[r²SCAN+rVV10] bare monoclinic ZrO2(-111), surface Zr atom (bonded to 6 O, and to Cl of the adsorbate; 1.1 Å below the adsorbate-free surface's top heavy atom; one of 2 alike) beside intact adsorbed TaCl5, coverage 0.75 per nm²: shortest Zr–O bond length = 2.08 Å, length of the longest zirconium–oxygen bond = 2.25 Å, Zr–Cl(ads) bond length = 2.72 Å